Computed values

At the HSE06 at r2SCAN's lattice level, the aluminum-hydrogen pair (Al_{Si}–Hᵢ) in Si-I (charge state 0, Cs symmetry) shows a defect bond length d_H-Si from a single-k-point calculation in the 64-site supercell of 1.523 angstrom and a defect bond length d_Al-H from a single-k-point calculation in the 64-site supercell of 1.699 angstrom.

At the RPBE at r2SCAN's lattice level, the hydrogen-hydrogen pair (Hᵢ–Hᵢ) in zircon-type HfSiO₄ (q = -2, point group C2) shows a length of the 2nd shortest H–Si bond at the defect center of 1.572 angstrom and a shortest H–Si bond length at the defect of 1.572 angstrom.